Computed values

We ran r2SCAN+rVV10 on a (0001)-oriented SrSn2As2 surface (R-3m) and found that its ionization energy is 4.0 eV.
Experiment gives Fe2W3O12 (tetragonal) a density of 7150 kg/m³. We ran r2SCAN+U on Fe2W3O12 (R-3) and found that its crystal density is 4.80 g cm⁻³ and its energy relative to the most stable decomposition products is 44 meV/atom.
We ran DFT-r2SCAN on MnNb35N18 (Cm) and found that its K_0 is 263 GPa.
When Zn4PSeSCl (Pc) is calculated with the study of doping limits (r2SCAN, against HSE06's band edges), the p-type doping limit relative to the valence band maximum is 1.15 eV and the min(n-type doping limit below CBM, p-type doping limit above VBM) is 1.13 eV.
We ran the study of a defect (r2SCAN, against HSE06's band edges) on the hydrogen interstitial (H_{i}) in Be4CdPo4Te (I-4) and found that its defect formation energy E_f (E_F at midgap, most favorable chemical potentials) is 1.25 eV.
We ran r2SCAN+rVV10 on GaAl3Te6 (P1) and found that its volume is 32 Å3/atom.
We ran DFT-r2SCAN on Bi16CuZr15O56 (P1) and found that its crystal density is 7.28 g cm⁻³, its energy relative to the most stable decomposition products is 46 meV/atom and its crystal binding energy relative to isolated atoms is 5.71 eV atom⁻¹.
When a (10-11)-oriented TiTcSi surface (P-62m) is calculated with DFT (LDA), the E_surf is 3.1 J m⁻².